Computed values

| Compound | System | Theory | Remark | Electron affinity (from the bulk band edge, face with the higher vacuum level) [eV] | Electron affinity (from the bulk band edge, face with the lower vacuum level) [eV] |
|---|---|---|---|---|---|
| unsupported 8-cation-layer Hf0.5Zr0.5O2 (110) slab cleaved from the monoclinic P21/c phase | Hf and Zr in alternate planes, with 1 H2O taken up on each face per 38 Å² cell | r²SCAN+rVV10 | not checked against measurements; sensitive to the arrangement of H; the k-mesh can miss a band edge | 2.62 | 2.52 |